Q: What does LDA+SOC give for the (0 0 1) face of orthorhombic Np (neptunium) [Pnma, #62] (5.9 Å thick film)?
A: The average DOS within approximately ±0.2 eV of the Fermi level is 3.489 states/eV per atom.

Q: What does HSEsol give for orthorhombic MgRhIn2(0 0 1) [Cmcm, #63] (8.4 Å thick film)?
A: The work function is 3.80 eV.